Calculated properties

SevenNet-l3i5 (machine-learned potential) gives hexagonal Tl$_{4}$SiC$_{4}$ in P6$_{3}$mc a volume of 17.4 A^3/atom.